Computed values

r2SCAN predicts that Re at the Σ5 (310)[001] symmetric tilt grain boundary in fcc Cu (substituting for Cu 1.6 Å from the boundary plane, one solute atom per 0.81 nm²) (remark: this method missed its lab check) has a segregation energy from a substitutional site in bulk Cu (negative if bound) of -0.09 eV.